{"compound": "Ni2Pd6Zn", "space_group": "Fmmm", "method": "r²SCAN + spin-orbit coupling", "anisotropy constant K [MJ/m³]": 0.098, "magnetocrystalline anisotropy energy [meV per magnetic atom]": 0.038}
{"compound": "Ag6Cl12Ir", "space_group": "#148", "system": "iridium-193 Mössbauer spectra", "method": "r²SCAN+rVV10", "electric quadrupole splitting at the iridium nucleus [mm/s]": 0.13, "principal component of the electric field gradient at the iridium site [×10²¹ V/m²]": 0.83, "quadrupole asymmetry parameter for iridium": 0.00}
{"compound": "Au2CuNi", "space_group": "#65", "method": "r2SCAN", "principal component of the electric field gradient at the gold site [×10²¹ V/m²]": 5.89, "quadrupole asymmetry parameter for gold": 0.05, "magnitude of e²qQ/h at the Au site [MHz]": 77.9, "Au NQR frequency ν_NQR (highest line) [MHz]": 38.9}
{"compound": "ordered Ba3.5Ca0.5IrO6", "space_group": "#155", "system": "iridium-193 Mössbauer spectra", "method": "r2SCAN", "electric quadrupole splitting at the iridium nucleus [mm/s]": -4.45, "principal component of the electric field gradient at the iridium site [×10²¹ V/m²]": -28.3, "quadrupole asymmetry parameter for iridium": 0.35}
{"compound": "AgCo2Zr2", "space_group": "#127", "method": "r²SCAN + spin-orbit coupling", "zirconium orbital moment m_orb for S ∥ c [Bohr magnetons]": 0.004, "Zr orbital magnetic moment (spin quantization axis along a) [Bohr magnetons]": -0.002}
{"compound": "NpF5", "space_group": "I4/m", "method": "r²SCAN+rVV10", "electron occupation of the 6d subshell per neptunium atom": 1.2, "neptunium 6d band centre (filled states only, valence band top at zero) [eV]": -4.84, "electron occupation of the 5f subshell per neptunium atom": 3.5, "neptunium 5f band centre (filled states only, valence band top at zero) [eV]": -1.85, "electron occupation of the 2p subshell per fluorine atom": 5.3, "fluorine 2p band centre (filled states only, valence band top at zero) [eV]": -3.92}
{"compound": "cubic ZnGa2O4(100) with a tetragonal NbPd3(001) overlayer", "method": "r²SCAN+rVV10", "remark": "this method failed a lab check: work of separation", "work of separation [J/m^2]": 2.85}
{"compound": "MnSc6Zn5", "space_group": "#71", "method": "r²SCAN + spin-orbit coupling", "anisotropy constant K [MJ/m³]": 0.027, "magnetocrystalline anisotropy energy [meV per magnetic atom]": 0.038}
{"compound": "Sr3BN3", "space_group": "P4/mmm", "system": "O on N's site, site 1c at 0.5 0.5 0", "method": "r²SCAN with HSE06 band edges", "remark": "further charges may be stable", "donor level (+1/0) above Ev [eV]": 1.31}
{"compound": "ordered Cs1.5Na0.5AuAs", "space_group": "#6", "method": "r²SCAN+rVV10", "principal component of the electric field gradient at the gold site [×10²¹ V/m²]": -52.0, "quadrupole asymmetry parameter for gold": 0.12}
{"compound": "Ba2IrO6Pt", "space_group": "#12", "method": "r2SCAN", "Ir spin moment magnitude (with SOC) [Bohr magnetons]": 0.87}
{"compound": "LaPtZr", "space_group": "#129", "method": "r2SCAN", "principal component of the electric field gradient at the platinum site [×10²¹ V/m²]": 2.13, "quadrupole asymmetry parameter for platinum": 0.00}
{"compound": "AsAuCu2Se4", "space_group": "#121", "system": "gold-197 Mössbauer spectra", "method": "r2SCAN", "electric quadrupole splitting at the gold nucleus [mm/s]": 0.86, "principal component of the electric field gradient at the gold site [×10²¹ V/m²]": 8.12, "quadrupole asymmetry parameter for gold": 0.00}
{"compound": "BaIn6Ir4", "space_group": "#121", "method": "r2SCAN", "magnitude of e²qQ/h at the Ir site [MHz]": 383, "Ir NQR frequency ν_NQR (highest line) [MHz]": 196}
{"compound": "stannite-type CuInS4Zn2", "system": "Cu antisite on the Zn site", "method": "DD-RSH-CAM", "donor level (+1/0) above Ev [eV]": 0.57, "donor level (+1/0) below Ec [eV]": 2.13, "acceptor level (0/−1) above Ev [eV]": 1.61, "acceptor level (0/−1) below Ec [eV]": 1.10}
{"compound": "ordered ZnSe0.5S0.5", "space_group": "#160", "system": "Se interstitial, optimal growth conditions for forming the defect", "method": "r²SCAN with HSE06 band edges", "energy of formation for net charge +1 with the electron chemical potential at the VBM [eV]": 2.06, "energy of formation for net charge 0 with the electron chemical potential at the VBM [eV]": 2.33, "energy of formation for net charge -2 with the electron chemical potential at the VBM [eV]": 7.68}